Calculated properties

Task: estimate the hybrid DFT (HSE06) result for Zr at the Hf position (Zr_Hf) (site 3 of 3) in ordered Hf₁.₅Ti₁.₅CN₂ (space group P3m1, trigonal) (1/12 substitution).
Answer: electronic density of states near the Fermi level (within about 0.4 eV) 0.259 states/eV per atom

Task: estimate the DFT (r2SCAN) result for Mn at the Ta position (Mn_Ta) in AlTa₂C MAX phase (1/16 substitution).
Answer: lattice parameter along the a axis 3.071 Å, c 13.90 Å, average distance from the dopant site to its 3 nearest neighbors 2.143 Å and change in cell volume per atom -0.587 %

Q: What does r2SCAN+SOC give for Cu at the Au position (Cu_Au) (site 1 of 3) in Au₃PtY₄ (space group Pmm2, orthorhombic) (1/12 substitution) (remark: doubtful: it includes the strain energy of another functional's geometry)?
A: The substitution energy is 1.43 eV.

Q: What does DFT (LDA) give for Ta4CoP (space group I422)?
A: The electronic density of states near the Fermi level (within about 0.4 eV) is 0.702 states/eV per atom.

Task: estimate the DFT (r2SCAN) result for Ga₂MgGeO₆(110) (space group C2/c, monoclinic) (film thickness 12.9 Å).
Answer: IP 7.66 eV

Task: estimate the HSE12s+SOC result for ordered ZnS₀.₇₅Te₀.₂₅(11-20) (space group R3m, rhombohedral) (film thickness 9.8 Å).
Answer: IP 5.73 eV

Q: What does MACE-MPA-0 (machine-learned potential) give for the (110) surface of GaTaO4 (space group I41md) (11.6 Å film)?
A: The surface energy is 0.96 J m-2.

Q: What does DFT (LDA) give for Ru₃MoV₂(110) (space group P4/mmm, tetragonal) (film thickness 8.2 Å)?
A: The calculated E_gap is 0.00 eV.